- Zr0.875Cr0.125O2 in P21/c, random alloy: DFT-r2SCAN mean nearest neighbour distances (Zr–O) 2.15 Å, mean nearest neighbour distances (Cr–O) 2.05 Å
- As<sub>3</sub>Ga<sub>5</sub>S<sub>3</sub> in Pmm2, No. 25, native S interstitial (S<sub>i</sub>), in the growth that favours it most: r2SCAN with HSE06 band edges (remark: further charges may be stable) formation energy with Fermi level in mid gap 2.24 eV
- hexagonal BN, Al hopping between interstitial positions, singly positive: RPA+ on r2SCAN's orbitals (remark: this method missed its lab check) migration barrier (within the (0 0 1) plane) 0.10 eV
- chalcopyrite As<sub>2</sub>GeMg, antisite As on the Ge sublattice (As<sub>Ge</sub>): DFT-HSE06 zero phonon line (hole capture at charge 0) 1.14 eV, relaxation energy (hole capture at charge 0) 0.19 eV, mean phonon energy (hole capture at charge 0) 25 meV, lower bound on the Huang Rhys factor (hole capture at charge 0) 7.4, classical barrier to nonradiative capture (hole capture at charge 0) 1.21 eV, emission peak if radiative (hole capture at charge 0) 0.95 eV
- bixbyite Dy<sub>2</sub>O<sub>3</sub>, Na at the Dy position (Na<sub>Dy</sub>), site 8a at 0 0 0: r2SCAN with HSE06 band edges (remark: further charges may be stable) emission width at 300 K (electron capture at charge -1) 0.63 eV
- LuNaS<sub>2</sub> in R-3m, No. 166, F at the S position (F<sub>S</sub>), in the growth that favours it most: r2SCAN with HSE06 band edges (remark: further charges may be stable) formation energy with Fermi level in mid gap -0.51 eV
- Mg<sub>5</sub>SSe<sub>4</sub>(001) slab in Immm, No. 71, outermost layer a half layer of MgSe, subsurface MgSe, from the bulk band edges: DFT-HSE06 ionization energy 5.6 eV
- AsMgPSi in I2<sub>1</sub>2<sub>1</sub>2<sub>1</sub>, No. 24, vacant Si site (Va<sub>Si</sub>): r2SCAN with HSE06 band edges (remark: further charges may be stable) unpaired electrons (charge +2) 0.00, unpaired electrons (charge +1) 1, unpaired electrons (charge 0) 0.00, unpaired electrons (charge -2) 0.00, unpaired electrons (charge -3) 1